Simulation summary

Ir$_{2}$Si(0001) surface in P$\bar{3}$m1 by r²SCAN+rVV10 -> surface formation energy 1.69 J/m²
BiInF$_{6}$(11$\bar{2}$3) surface in R$\bar{3}$ by r²SCAN+rVV10 -> surface formation energy 0.43 J/m²
AgCuBeSiTe$_{4}$(103) surface in I$\bar{4}$ by r²SCAN+rVV10 -> surface formation energy 0.57 J/m²
Ti$_{8}$TaW$_{11}$N$_{20}$(11$\bar{3}$) surface in Pm by DFT (r2SCAN) -> surface formation energy 2.70 J/m²